rev-vdW-DF2 predicts that lanthanum palladium copper germanide (La2PdCuGe2) [P-6m2, No. 187] has a density of states within about 0.2 eV of the Fermi level of 0.632 states/eV per atom.
HSE12 gives Nb3Ru4Al [Cmmm] (remark: doubtful: the k-mesh, or the interpolation on it, may be too coarse) a density of states within about 0.2 eV of the Fermi level of 0.384 states/eV per atom.
r²SCAN predicts that intermetallic Hf5Cd [P4/mmm, No. 123] (under uniaxial strain of +2% in the [100] direction) has a density of states within about 0.2 eV of the Fermi level of 1.115 states/eV per atom, an energy relative to the unstrained cell of 2.964 meV/atom and a uniaxial stress, positive in tension of 2.103 GPa.
LDA predicts that copper nickel hydride (CuNiH3) [Pm-3m, No. 221] (fixed LiNiH3 cell) has a density of states within about 0.2 eV of the Fermi level of 0.146 states/eV per atom and a largest spin moment on one atom of 0.000 μB.
r²SCAN gives cobalt palladium silicide (CoPd2Si6) [P-3m1, No. 164] (fixed CoNi2Si6 cell) a density of states within about 0.2 eV of the Fermi level of 0.133 states/eV per atom.
vdW-DF2 gives intermetallic CrMo3Ru2 [R-3m, No. 166] (-1.2% equibiaxial strain in (11-20)) a density of states within about 0.2 eV of the Fermi level of 0.793 states/eV per atom, an energy relative to the unstrained cell of 5.115 meV/atom and a mean in-plane stress, positive in tension of -4.367 GPa.
r2SCAN+SOC gives barium calcium niobium oxide (BaCaNb2O6) [Fm-3m, No. 225] (under an applied pressure of 7.5 GPa) a density of states within about 0.2 eV of the Fermi level of 0.231 states/eV per atom.
PBEsol gives TaSi4C4Sn [P3m1, No. 156] a density of states within about 0.2 eV of the Fermi level of 0.390 states/eV per atom.
HISS predicts that Rb4PbP2 [R-3m] has a density of states within about 0.2 eV of the Fermi level of 0.878 states/eV per atom.
rMS-RPBEl gives intermetallic NbVPd2 [P4/mmm, No. 123] (fixed TaNbPd2 cell) a density of states within about 0.2 eV of the Fermi level of 0.958 states/eV per atom and a mean Fermi velocity of 3.730 10⁵ m/s.
HSEsol gives intermetallic AgAl4 [R-3m, No. 166] (uniaxial [11-20] strain of +2%, laterally clamped) a density of states within about 0.2 eV of the Fermi level of 0.270 states/eV per atom, an energy relative to the unstrained cell of 3.838 meV/atom and a uniaxial stress, positive in tension of 3.492 GPa.
r2SCAN+rVV10 predicts that YNiSi [P4/nmm] has a density of states within about 0.2 eV of the Fermi level of 0.817 states/eV per atom.
optB88-vdW gives platinum cobalt oxide (PtCoO2) [R-3m, No. 166] (+3% equibiaxial strain in (10-10)) (remark: doubtful: the average over energy may be far from the value at the Fermi level itself, and can even change the other way) a density of states within about 0.2 eV of the Fermi level of 0.302 states/eV per atom.
PBEsol predicts that titanium platinum phosphide (TiPt5P) [P4/mmm, No. 123] (sheared by +1.5% between the [110] and [001] axes) has a density of states within about 0.2 eV of the Fermi level of 0.606 states/eV per atom, an energy relative to the unstrained cell of 0.687 meV/atom and a shear stress of 0.981 GPa.
PBEsol gives lanthanum palladium telluride (LaPdTe) [P-6m2, No. 187] a density of states within about 0.2 eV of the Fermi level of 0.785 states/eV per atom, a mean Fermi velocity of 3.363 10⁵ m/s, a shear modulus (Hill average) of 42.99 GPa, a Young's modulus (Hill average) of 111.1 GPa, an elastic constant C11 of 171.6 GPa and an elastic constant C12 of 91.29 GPa.
HSE06 predicts that intermetallic ScRhNiIn [F-43m, No. 216] has a density of states within about 0.2 eV of the Fermi level of 0.585 states/eV per atom, a mean Fermi velocity of 5.258 10⁵ m/s, an elastic constant C11 of 108.8 GPa, an elastic constant C12 of 161.1 GPa and an elastic constant C44 of 74.35 GPa.